(001)-oriented ferroelectric PbZr₀.₅Ti₀.₅O₃ film (P4mm) sandwiched between short-circuited VN(001) electrodes, 17 cation planes thick, ending in PbO, ordered alloy, rock-salt VN strained to fit the film, abrupt single-domain model / r2SCAN+rVV10 (remark: not checked against measurements; carriers spilled into the film in r2SCAN+rVV10, so barriers and fields reflect a pinned band edge, not the interface) / P_z(film center)/P_z(bulk): 105 %